transition-state theory on HSE06-D3(BJ)//r2SCAN+rVV10 predicts that H2O adsorbed on a full inhibitor layer of butyltrihydroxysilane (bound by Si(nBu)(OH)3 + H* → SiC4H11O2* + H2O; 2.8 per nm²) on amorphous SiO<sub>2</sub> with 4.1 OH per 100 Å² of surface (1.45 nm² cell) (remark: r2SCAN+rVV10 missed its lab check on layers' densities and losses; one patch of a glass that a learned potential made; the slab has a lower form) has a Arrhenius activation energy of molecular desorption (250 °C) of 0.64 eV, a log10 of the rate constant of molecular desorption in s⁻¹ (150 °C) of 8.4, a log10 of the rate constant of molecular desorption in s⁻¹ (250 °C) of 9.8, a log10 of the rate constant of molecular desorption in s⁻¹ (350 °C) of 10.8 and a log10 of the rate constant of molecular desorption in s⁻¹ (450 °C) of 11.5.